Calculations on the LaCu2Ge2 (100) surface in #139 (8.4 Å thick) with PBE yield a work function φ of 3.85 eV.
Calculations on the (010) surface of TiVSi4 in Amm2 (5.1 Å film) with WC yield a work function φ of 4.54 eV.
With LDA, we obtain for a sheet of VPt3Se8 in P-3m1 (2 layers) a work function φ of 5.51 eV.
Calculations on a (111) slab of rhodium (Rh) (approximately 11 Å thick, with Au on the outermost Rh sites) with RPBE yield a work function φ of 5.05 eV.